First-principles data

At the r²SCAN-D4//ωB97X-D3(BJ) level, the gas-phase abstraction Ir(acac)(CO)2 + CH3 → Ir(CH3C(O)CHC(CH2)O)(CO)2 + CH4 (acac: acetylacetonate) (remark: the same calculation in ωB97M-V missed its lab check on activation energies) shows an enthalpy of activation at 298 K (doublet pathway, from separated reactants) of 19.8 kJ mol⁻¹.
At the optB88-vdW//rev-vdW-DF2 level, isomerization of the cyclic adsorbate cyclo[CCCH(O)CHCH]* to ring-opened CHCHCCCHO* on Mo(321) (remark: the same calculation in rev-vdW-DF2 missed its lab check) shows a forward activation barrier from the adsorbed reactant of 0.43 eV.
At the HISS level, the As<sub>O</sub> defect in m-hafnium oxide (O site, CN = 3 (Hf), d<sub>avg</sub> = 2.08 Å, M = 0 μB (q = +3), 1 μB (q = +2), metastable at q = +3) (remark: it has rearranged away from the named sites; one charge is never the lowest (negative U); this method missed its lab check) shows a (3+/2+) defect level above the top of the valence band of 3.19 eV and a (3+/2+) defect level below the bottom of the conduction band of 3.39 eV.
At the r²SCAN ΔSCF on r²SCAN+rVV10 geometries level, a C atom (in CO; bonded to O, and to 2 Ru and Al of the surface) of reacted Cr(CO)6 (split into C5CrO5 (on Al and Ru) and CO (on Al and Ru)) on pristine RuAl(110) (adsorbed at an areal density of 1.00/nm²) (remark: its lab check passed, but had no case like this; other products may be lower) shows a C 1s BE (vs. E<sub>F</sub>, one-point calibration to experiment) of 285.46 eV.